Simulation summary

compound	symmetry	system	functional	remark	result	experiment
Ti16Al15Ge	I4/mmm	-	HISS	-	electronic density of states near the Fermi level (within about 0.4 eV) 0.497 states/eV per atom	-
zirconium oxide Zr2O	No. 136	(001) surface plane, 4.9 Å film	r²SCAN	-	WF 3.33 eV	-
niobium tin sulfide NbSn2S6	No. 12	-	r2SCAN+D3(BJ)	-	electronic density of states near the Fermi level (within about 0.2 eV) 0.218 states/eV per atom	-
gallium aluminum arsenide Ga6AlAs7	No. 44	neutral gallium vacancy defect (site 3 of 3), 28-atom cell, from the pure elements	r²SCAN	-	defect formation enthalpy ΔHf 3.85 eV	-
Pd3Ag	Pm-3m	-	r²SCAN	-	cell volume per atom 15.4 A^3/atom	-
LaRhBN	P4/nmm	(001) surface, 22.4 Å film	MS0	-	WF 1.75 eV	-
calcium hafnium oxide Ca2Hf3O8	No. 12	(110) surface plane, 10.9 Å film	N12	-	CBM depth below vacuum 1.94 eV	-
Hf2Zr3C2N3	No. 139	(001) surface plane, 11.4 Å film	HSEsol	doubtful: it includes the strain energy of another functional's geometry	surface energy σ 1.53 J/m^2	-
ZrPt3S2Se6	No. 156	neutral antisite sulfur on the selenium sublattice (site 1 of 6), 36-atom cell	r2SCAN+D3(BJ)	-	electronic density of states near the Fermi level (within about 0.4 eV) 0.126 states/eV per atom	-
Rh2Al3 intermetallic	No. 164	(10-10) surface plane, 10.8 Å film	vdW-DF3-opt1	doubtful: it includes the strain energy of another functional's geometry	surface energy σ 2.13 J/m^2	-
gasparite-(La) (LaAsO4)	-	germanium-for-arsenic substitution, 1 in 4	DD-PBE0	-	calculated widest gap in the density of states around EF 3.911 eV; calculated ε(lowest unoccupied) − ε(highest occupied) 3.439 eV; total spin magnetic moment of the cell 1 μB; maximum site-projected spin moment 0.767 μB	-
Sr3Pt7Zn2	C2/m	neutral Zn interstitial, 48-atom cell, from the pure elements	r²SCAN	-	defect formation enthalpy ΔHf 2.71 eV	-
strontium rhodium palladium phosphide SrRhPdP2	No. 119	(100) surface plane, 8.3 Å film	r2SCAN+rVV10	-	WF 3.74 eV	-
In5Ga3Te2Se6	No. 8	-	HSE12s+SOC	-	calculated lowest direct bandgap 1.244 eV	-
hafnium tin selenide HfSnSe4	No. 164	bromine-for-selenium substitution (next to 3 Sn), 1 in 16	r2SCAN+D3(BJ)	-	a-axis length 3.798 Å; c 12.51 Å; average nearest-neighbor distance at the 3-coordinate dopant site 2.893 Å; volumetric strain based on volume per atom 1.268 %	-
Sc2Rh5B2Ge	No. 127	silicon-for-germanium substitution, 1 in 4	PBEsol	-	electronic density of states near the Fermi level (within about 0.4 eV) 0.269 states/eV per atom	-
beta-cristobalite SiO2	No. 122	bromine-for-oxygen substitution, 1 in 16	HSE06	-	average nearest-neighbor distance at the 2-coordinate dopant site 2.406 Å; volumetric strain based on volume per atom 7.279 %	-
PtAuAg2 intermetallic	No. 12	(010) surface plane, 7.1 Å film	LDA	doubtful: it includes the strain energy of another functional's geometry	surface energy σ 1.82 J/m^2	-
yttrium palladium boride Y2Pd6B	No. 166	(0001) surface plane, 18.5 Å film	r²SCAN	-	surface energy σ 1.36 J/m^2	-
MnCuGa intermetallic	-	(11-20)-cut slab, about 8 Å thick, with Li for the outermost Cu	r²SCAN	-	calculated bandgap 0.00 eV	-
NbWSSe3	Pmn21	sheet, 2 layers	rVV10	doubtful	WF 5.64 eV	-
CaAlSiH	P3m1	(11-20) surface, 6.2 Å film	r2SCAN+rVV10	-	calculated lowest direct bandgap 0.898 eV	-
Ba5SeS3Te	Cm	-	r²SCAN	doubtful	directional harmonic mean hole mass ⟨1/mh*⟩⁻¹ 0.592 mₑ	-
In2PBi	No. 122	(110) surface plane, 8.9 Å film	TASK	-	CBM depth below vacuum 3.40 eV	-
cubic BaSnO3	-	-	HLE16	-	calculated widest gap in the density of states around EF 0.921 eV; calculated ε(lowest unoccupied) − ε(highest occupied) 0.921 eV	band gap = 3.1 eV (perovskite)
Ca2Ag intermetallic	No. 140	(100) surface plane, 14.8 Å film	r²SCAN	-	calculated bandgap 0.00 eV	-
PdSbF6	Fm-3m	-	r²SCAN	-	a-axis length 8.441 Å	-
W5Ir4Ni intermetallic	No. 123	(110) surface plane, 7.7 Å film	BEEF-vdW	-	WF 4.95 eV	-
Fe2SiGe	P4/mmm	-	HSE06	-	calculated bandgap 0.00 eV	-
Sr4Cu2Al3	C2/m	(110) surface, 7.8 Å film	PBEsol	-	WF 2.49 eV	-
tantalum oxide TaO2	No. 14	(001) surface plane, 7.6 Å film	r²SCAN	-	⟨dNN⟩ 1.933 Å; geometric slab thickness excluding atomic radii 7.044 Å; separation of the closest pair of atoms 1.892 Å	-
gold antimonide Au7Sb3	No. 2	neutral gold vacancy defect (site 1 of 4), 30-atom cell, Au-rich	r²SCAN	-	defect formation enthalpy ΔHf -0.15 eV	-